DFT results

HSE gives TaTiRu2 (P4/mmm, tetragonal) a calculated band-gap energy of 0.00 eV.
CAM-B3LYP predicts that Cu2CdGeTe4 (I-42m) has a calculated band-gap energy of 2.96 eV.
SevenNet-l3i5 (machine-learned potential) gives La2Mn3ZnSi4 (P-4m2, tetragonal) an incompressibility of 91 GPa.
HISS gives tetragonal CHN (at a pressure of 0.5 GPa) a calculated band-gap energy of 8.95 eV.